DFT results

Crystal  Symmetry  Method  Shear modulus [GPa]  Modulus of elasticity [GPa]
Be4Si3CN8  P1  r2SCAN  203  480